Formula; Symmetry; System; Method; Remark; Substitution energy E_sub [eV]
hafnium tantalum carbide (HfTa2C3); P-3m1; N incorporated on the C sublattice (next to 3 Hf and 3 Ta), 1 out of 12; SevenNet-l3i5 (machine-learned potential); -; -1.20
Pt3S2Se4; P-3m1; Sn substituting for Pt (next to 6 Se), 1 in 12; rev-vdW-DF2; doubtful: it includes the strain energy of another functional's geometry; 0.17
wurtzite-stannite Cu2CdGeS4; Pmn21; Cl substituting for S (site 2 of 3), 1 in 16; PET-OMat-S (machine-learned potential); -; 0.29
NiAs-type NiBi; P63/mmc; As incorporated on the Bi sublattice, 1 out of 16; DFT-PBEsol; -; -0.20